First-principles data

| crystal | space group | case | functional | remark | result |
|---|---|---|---|---|---|
| cyclo[CH2CH2CH2CHCH] ring adsorbed on Si-terminated IrSi(011) (b < a < c setting) | - | - | detailed balance with unit sticking on rev-vdW-DF2 | this method missed its lab check on binding energies | log10 of the desorption rate constant in s⁻¹ (200 °C) 5.8; log10 of the desorption rate constant in s⁻¹ (300 °C) 8.0; log10 of the desorption rate constant in s⁻¹ (400 °C) 9.4 |
| fluorite-type PtGa2 | - | r2SCAN structure | LAK | - | product ρλ of resistivity and mean free path (constant mean free path) 8.17 ×10⁻¹⁶ Ω m² |
| pristine Ru(0001) | - | reaction [C6H6N]* + Ru(C6H6)(chd) → [C6H6N]Ru(C6H6)* + chd (Ru(C6H6)(chd) = (benzene)(1,3-cyclohexadiene)ruthenium) at a full inhibitor layer of aniline (bound by aniline → C6H6N* + ½ H2; 1.9 per nm²), 1.57 nm² cell | optB88-vdW//r2SCAN+rVV10 | not checked against measurements; a spectator ligand has slipped on or left its metal | reaction energy (from the separated reactants to the separated products) -0.20 eV |
| gaseous Ru(CO)(PH3) | - | name: carbonyl(phosphine)ruthenium | PBE0-D3(BJ)//ωB97X-D3(BJ) | not checked against measurements; a ground state's spin is unsure | vertical ionization energy 7.00 eV; adiabatic ionization energy 6.59 eV; vertical electron affinity 0.78 eV; adiabatic electron affinity 0.91 eV |
| bare TiN(100) | - | reaction MoF6 → MoF6* (between the inhibitors) at a full inhibitor layer of aniline (bound by aniline → C6H6N* + ½ H2; 4.5 per nm²), 1.78 nm² cell, gas at 10 Pa | transition-state theory on optB88-vdW//r2SCAN+rVV10 | not checked against measurements; from a constrained structure, not a true saddle; the adsorbed precursor is ionized, so this holds only at about one per cell; the top may be a constrained point on the way into the layer; with estimated vibrations | log10 of the rate constant of the reaction from the adsorbed state in s⁻¹ (400 °C) 0.5 |
| non-crystalline Si3N4 with 4.3 surface NH2 and 4.3 surface NH per square nanometer | - | reaction Ru(tmm)(CO)3 → Ru(tmm)(CO)2* + CO (Ru(tmm)(CO)3 = tricarbonyl(trimethylenemethane)ruthenium) at a full inhibitor layer of acetylacetone (enol) (bound by Hacac + NH2* → C5H7O2* + NH3; 3.4 per nm²), 1.16 nm² cell | ωB97M-V//r2SCAN+rVV10 | not checked against measurements; from a constrained structure, not a true saddle; its edge-sharing tetrahedra may be unusually reactive; one patch of a glass that a learned potential made; the slab has a lower form | transition-state energy (relative to the separated reactants) 5.79 eV; activation barrier (from the adsorbed state) 6.32 eV; shift of the transition-state energy by the inhibitor (inhibited less uninhibited surface, each at its best site) 4.94 eV |
| the gas-phase addition MoO2I2 + HCl → MoO(OH)ClI2 | - | - | ωB97X-D3(BJ) | - | reaction entropy at 298 K and 1 bar -135.5 J/(mol K); zero-point contribution to the reaction enthalpy 13.0 kJ/mol |
| O_i in an m-HfO2(001) stack with TaC(001) electrodes on both sides | - | 2.1 Å from the electrode's outer plane at interface 2, 7.5×10¹³ per cm² | LAK | one site in one model; only its sign was checked against measurements | shift of the electron barrier (positive if the effective work function rises) 0.15 eV |
| c-silicon | - | Si vacancy next to a F interstitial (V_Si–F_i), charge 0, spin 1/2, about Cs symmetry, nucleus: F with 1 Si at 1.64 Å, part of the defect, 2.88 Å from the atom with the most spin | r2SCAN on HSE06 geometries | - | net spin on the atom (in its Voronoi cell) 0.038 electrons |
| InGaZnO4 | P2/m | Si on Ga's site next to interstitial O, Ga and Zn ordered in rows, charge -1, on the O site with 2 Ga at 1.89 to 1.90 Å and 2 Zn at 1.99 to 2.34 Å, atom: O with 1 Si at 1.66 Å and 2 Zn at 1.93 to 2.09 Å, part of the defect | HSE06 ΔSCF on r2SCAN geometries | such values missed their lab check | core-level O 1s binding-energy shift (relative to the mean over O's sites in the perfect crystal) -0.89 eV |
| CH2CH* dissociation to C2H2* + H* on the CoAl(110) surface exposing both Al and Co | - | - | r2SCAN+rVV10//rev-vdW-DF2 | the same calculation in rev-vdW-DF2 missed its lab check; the slab's lower magnetic state isn't used | activation barrier from the adsorbed reactant 0.49 eV |
| amorphous mixed oxide of indium, gallium and zinc in the atomic proportions 1:3:2 | - | Ga atom (bonded to 4 O; 3.49 Å from the defect) at interstitial H (charge -1; as a hydroxyl; nearest metals Zn at 2.3 Å, Ga at 2.4 Å, Ga at 2.4 Å, In at 2.8 Å and In at 3.2 Å) | r2SCAN | not checked against measurements; a learned potential made the glass; metals trap two of the electrons, and in HSE06 such forms are almost never as stable as charge +1; includes a lasting rearrangement of the glass; without the cell's charged background, about 0.2 eV higher per unit of positive charge; with the core hole its sign may differ | initial-state Ga 1s binding-energy shift (relative to its element's mean in the defect-free film) 0.00 eV; initial-state Ga 1s binding-energy shift (relative to the same atom without the defect) 0.16 eV |
| first intermediate in the aqueous cleavage of the Si-O bond of Si(OH)3-OAl(OH)2(H2O) (a cluster model of a silicate of Al) by water (helped by H3PO4) | - | 3 further explicit waters, etchant at 1 mol/L, associative path; at this point: adduct | ωB97M-V/SMD//B3LYP-D4 | - | Si-O Wiberg bond order (bond to the leaving group) 0.76; intrinsic atomic orbital charge on the central Si 1.89 e; intrinsic atomic orbital charge on the leaving O -1.07 e |
| amorphous HfO2 film surface with an areal OH density of 6.7/nm² | - | reaction O-H* + HfCpCl3 → O-Hf(C5H5)Cl2* + HCl (HfCpCl3 = trichloro(cyclopentadienyl)hafnium), 1.19 nm² cell | rev-vdW-DF2//r2SCAN+rVV10 | r2SCAN+rVV10 missed its lab check on barriers; from a constrained structure, not a true saddle; one patch of a glass that a learned potential made | activation barrier (from the adsorbed state) 1.00 eV; transition-state energy (relative to the separated reactants) -0.95 eV |
| single Si impurity on a subsurface Co site 1.9 Å deep in ferromagnetic Co(0001) | - | - | rev-vdW-DF2 | this method missed its lab check on pure metals | substitution energy (Si taken from solid Si, Co returned to ferromagnetic solid Co) -0.81 eV; segregation energy (from the like site 4.0 Å deep, negative if this site is favored) 0.14 eV |
| the reaction Co(tmeda)Cl2* + Si* → Co(tmeda)Cl* + SiCl* on Si-terminated CoSi2(111) | - | tmeda: tetramethylethylenediamine | harmonic transition-state theory on r2SCAN+rVV10//rev-vdW-DF2 | the same calculation in rev-vdW-DF2 missed its lab check on barriers; only an estimate, as no saddle converged | log10 of the forward rate constant in s⁻¹ (200 °C, per site at unit coverages) 7.9; log10 of the forward rate constant in s⁻¹ (300 °C, per site at unit coverages) 8.3; log10 of the forward rate constant in s⁻¹ (400 °C, per site at unit coverages) 8.7; log10 of the backward rate constant in s⁻¹ (300 °C, per site at unit coverages) 3.1 |
| elementary step SiBr2Cl* → SiBr2* + Cl* on Si-terminated MoSi2(10-11) (hexagonal phase) | - | - | harmonic transition-state theory on rev-vdW-DF2 | this method missed its lab check on barriers; the surface itself rearranges | log10 of the forward rate constant in s⁻¹ (200 °C) 9.4; log10 of the forward rate constant in s⁻¹ (300 °C) 10.0; log10 of the forward rate constant in s⁻¹ (400 °C) 10.4; log10 of the backward rate constant in s⁻¹ (300 °C, per site at unit coverages) 2.7 |
| orthorhombic Cu3Al | Pmmn | Cl interstitial (Cl_i), with the a axis shorter than b | PBEsol | not checked against measurements; a host atom left its site as it relaxed; may not be converged with the cell's size | formation energy relative to that of Cl's most stable site (extreme Cu-rich limit, where a native defect costs no energy) 2.21 eV; formation energy relative to that of Cl's most stable site (extreme Al-rich limit, where a native defect costs no energy) 2.05 eV; formation energy relative to that of Cl's most stable site (chemical potentials midway between their two extremes) 1.95 eV |
| amorphous Si2N2O (1.7 NH2/nm², 3.4 OH/nm², 3.4 NH/nm²) | - | reaction Ru(tmm)(CO)3 → Ru(tmm)(CO)2* + CO (Ru(tmm)(CO)3 = tricarbonyl(trimethylenemethane)ruthenium) at a full inhibitor layer of (dimethylamino)trimethylsilane (bound by SiMe3(NMe2) + H* → SiC3H9* + C2H7N; 2.5 per nm²), 1.18 nm² cell | HSE06-D3(BJ)//r2SCAN+rVV10 | not checked against measurements; a spectator ligand has slipped on or left its metal; its edge-sharing tetrahedra may be unusually reactive; one patch of a glass that a learned potential made; the slab has a lower form | reaction energy (from the separated reactants to the adsorbed products) 2.10 eV; reaction energy (from the separated reactants to the separated products) 2.24 eV |
| gaseous IrBr4 | - | name: iridium tetrabromide | ωB97M-V//ωB97X-D3(BJ) | - | Ir 5d share of the extra electron's orbital in the relaxed anion 63 %; Br 4p share of the extra electron's orbital in the relaxed anion 36 %; root-mean-square radius of the extra electron's orbital in the relaxed anion 1.9 Å |
| Ir | Fm-3m | in shear on (111) along [1-10], other stresses relaxed | r2SCAN | - | distance between the Ir-Ir neighbours that the load stretches most (at 0% shear strain) 2.718 Å; distance between the Ir-Ir neighbours that the load stretches most (at 1.4% shear strain) 2.733 Å; distance between the Ir-Ir neighbours that the load stretches most (at 3.5% shear strain) 2.758 Å; distance between the Ir-Ir neighbours that the load stretches most (at 7% shear strain) 2.805 Å; distance between the Ir-Ir neighbours that the load stretches most (at 10.5% shear strain) 2.858 Å |
| (101) face of alpha-cristobalite SiO2 carrying 4.9 hydroxyls per square nanometre as single silanols | - | Hf atom (in C6H18HfMgN3O; bonded to O and 3 N) of the adsorbed product of the step Mg-O-H* + Hf(NMe2)4 → Mg-O-Hf(NMe2)3* + HNMe2 (earlier: MgCp2 binds at O-H and loses Cp as CpH, then H2O replaces the grafted group's Cp with OH, releasing CpH), coverage 0.61 per nm² | r2SCAN ΔSCF on r2SCAN+rVV10 geometries | not checked against measurements; the product may have lower forms; less sure for a transition metal in a compound | core-level Hf 4f7/2 binding-energy shift (relative to Hf bonded to 4 N in gaseous Hf(NMe2)4) 0.70 eV; initial-state part of the Hf 4f7/2 shift (relative to Hf bonded to 4 N in gaseous Hf(NMe2)4) 1.02 eV; final-state (screening) part of the Hf 4f7/2 shift (relative to Hf bonded to 4 N in gaseous Hf(NMe2)4) -0.32 eV |
| gaseous CF3CH2OCF2CHF2 | - | name: 1,1,2,2-tetrafluoroethyl 2,2,2-trifluoroethyl ether | binary-encounter-Bethe (BEB) theory on Hartree-Fock orbitals with an ωB97M-V threshold | not checked against measurements | electron-impact ionization rate coefficient (Maxwellian electrons, kT = 2 eV) 2.7e-17 m³/s; electron-impact ionization rate coefficient (Maxwellian electrons, kT = 3 eV) 4.3e-16 m³/s; electron-impact ionization rate coefficient (Maxwellian electrons, kT = 5 eV) 5.3e-15 m³/s; electron-impact ionization rate coefficient (Maxwellian electrons, kT = 10 eV) 4.8e-14 m³/s |
| the aqueous cleavage of the Si-O bond of Si(OCH3)2(CH2OC(O)(CH2CH2CH3))-OCH3 by acid hydrolysis with H3O⁺ | - | 3 further explicit waters, etchant at 1 mol/L, associative path | r2SCAN-D4/SMD//B3LYP-D4 | this method missed its lab check; probably too high, as the hydronium must stay beside the bond | Gibbs energy of the reactant complex relative to the separated reactants (25 °C) 14.9 kJ/mol; Gibbs energy of the first transition state relative to the separated reactants (Si-O forms and H transfer, 25 °C) 58.0 kJ/mol; Gibbs energy of the first intermediate relative to the separated reactants (adduct, 25 °C) 58.5 kJ/mol; Gibbs energy of the second intermediate relative to the separated reactants (adduct, 25 °C) 57.9 kJ/mol; Gibbs energy of the second transition state relative to the separated reactants (Si-O breaks and H transfer, 25 °C) 64.9 kJ/mol; Gibbs energy of the product complex relative to the separated reactants (25 °C) 21.6 kJ/mol |
| product complex of the gas-phase protolysis Ir(EtCp)(cod) + HI → Ir(cod)I + EtCpH | - | singlet; EtCpH: 1-ethylcyclopentadiene, cod: 1,5-cyclooctadiene | ωB97M-V//ωB97X-D3(BJ) | not checked against measurements | enthalpy at 298 K relative to the separated reactants -53.1 kJ/mol |
| single hydrogen atom at an oxygen vacancy site in amorphous In-Ga-Zn oxide, cation ratio In:Ga:Zn = 3:1:2 | - | charge 0, with H bonded to In at 1.84 Å, In at 2.25 Å, and 2.70 Å from the nearest O | r2SCAN | a learned potential made the glass | Bader charge of H -0.42 e |
| reaction Ti(N(CH3)2)2Cl2* + H* → Ti(N(CH3)2)2Cl* + HCl* on Si-terminated C54-TiSi2(111) | - | - | optB88-vdW//rev-vdW-DF2 | this method puts whole depositions too far uphill | reaction energy (each species adsorbed separately) 1.60 eV |
| acetic acid adsorbed on hydroxylated α-Al2O3(0001), with 15.3 bridging OH per nm² | - | coverage 0.73 per nm², intact | rev-vdW-DF2//r2SCAN+rVV10 | not checked against measurements | adsorption energy (negative if bound) -0.97 eV |
| monoclinic CuAl(1 0 0) surface | C2/m | outer planes as cut: Cu/Al/Al/Cu at depths of 0.0/0.9/1.2/1.3 Å, axes: 12.1 × 4.1 × 6.9 Å | r2SCAN+rVV10//rev-vdW-DF2 | not checked against measurements | surface energy 2.02 J/m² |
| bulk NiO | Fm-3m | etch reaction NiO(s) + 2 HCl(g) + 2 NMe3(g) → NiCl2(NMe3)2(g) + H2O(g) | RPBE//r2SCAN+rVV10 | only r2SCAN+rVV10 has a lab check's verdict | overall reaction energy per atom removed -1.53 eV |
| model Ru native oxide: disordered RuO2 overlayer on Ru(0001), 3.8 OH per nm² | - | reaction [C2H3O2]* + Ru(tmm)(CO)3 → [C2H3O2]Ru(tmm)(CO)2* + CO (Ru(tmm)(CO)3 = tricarbonyl(trimethylenemethane)ruthenium) at a full inhibitor layer of acetic acid (bound by AcOH + OH* → C2H3O2* + H2O; 3.8 per nm²), less one molecule per cell,, 1.57 nm² cell, gas at 10 Pa | transition-state theory on optB88-vdW//r2SCAN+rVV10 | not checked against measurements; an unconfirmed saddle; its electronic state is in doubt; one patch of a glass that a learned potential made; the reference layer relaxed to a lower form; with estimated vibrations | log10 of the rate constant of the reaction from the adsorbed state in s⁻¹ (250 °C) -8.0 |
| non-crystalline TiO2 | - | reaction Ti-O + NH3 → Ti-NH2 + H-O of one molecule with one Ti-O bond, at one 1.79 Å bond picked for a low product, with the attacked Ti bonded to 5 O, and the leaving O to 2 Ti at an angle of 138° to the bond | PBE0-D3(BJ) on r2SCAN+rVV10 geometries | a learned potential made the glass | calculated gap of the cell at Γ (before the molecule comes) 4.97 eV; calculated gap of the cell at Γ (with the molecule beside it, before it reacts) 5.02 eV |